Computed values

a-HfO₂ (6.7 OH/nm²), reaction Hf(NMe2)4 → HfC8H24N4(H)* (in which the surface's O-H bond parts, with what it took from the surface in brackets; Hf(NMe2)4 = tetrakis(dimethylamido)hafnium) at a full inhibitor layer of benzotriazole (bound by benzotriazole + OH* → C6H4N3* + H2O; 4.2 per nm²), 10 Pa gas pressure, 1.19 nm² cell by transition-state theory on HSE06-D3(BJ)//r2SCAN+rVV10 (remark: not checked against measurements; one patch of a glass that a learned potential made; the inhibitors move aside, over an unknown barrier; with estimated vibrations) → Arrhenius activation energy of the reaction from the adsorbed state (250 °C) 2.58 eV, log10 of the rate constant of the reaction from the adsorbed state in s⁻¹ (250 °C) -15.0, log10 of the reaction probability per collision (250 °C) -27.0